DFT results

We ran HSE06-D3(BJ)//r2SCAN+rVV10 on the reaction O-H* + CrCp2 → O-Cr(C5H5)* + CpH (first ligand exchange) on α-cristobalite SiO2(101) with 4.9 Q3 silanols (single Si-OH) per nm² (1.63 nm² cell) (remark: r2SCAN+rVV10 missed its lab check on barriers; a spin crossing wasn't calculated) and found that its activation barrier (from the adsorbed state) is 1.23 eV, its transition-state energy (relative to the separated reactants) is 0.45 eV and its reverse barrier (from the adsorbed products) is 0.81 eV.